Simulation summary

According to ωB97X-D3(BJ), gaseous MoOClBr (name: bromochlorooxomolybdenum) has a stockholder (Hirshfeld) charge on Mo of 0.70 e, a stockholder (Hirshfeld) charge on O of -0.29 e, a stockholder (Hirshfeld) charge on Cl of -0.22 e, a stockholder (Hirshfeld) charge on Br of -0.20 e, a Hirshfeld spin population ρ_spin(Mo) of 1.85 and a Hirshfeld spin population ρ_spin(O) of -0.06.